Computed values

cubic GaP, Ga_i center, spin-polarized, total moment 0 μB at charge state +3 and 1 μB at charge state +2 by DFT-HSE06 (remark: such values missed their lab check) → spectral width of the emission at T = 0 K (e⁻ capture, initial q = +3) 0.16 eV